Simulation summary

| compound | space group | method | result |
|---|---|---|---|
| RbKAu4 | Cmcm | r2SCAN+rVV10 | solar absorptance α$_{s}$ (flat surface) 48 %; Q$_{LSP}$ (−ε′/ε″) at 633 nm 0.77; reflectance R at λ = 633 nm 47 % |
| B2 RuAl | Pm$\bar{3}$m, cubic | r²SCAN | solar absorptance α$_{s}$ (flat surface) 30 %; Q$_{LSP}$ (−ε′/ε″) at 800 nm 6.68; reflectance R at λ = 800 nm 93 %; T$_{vis}$ (daylight, 10 nm thick film) 67 % |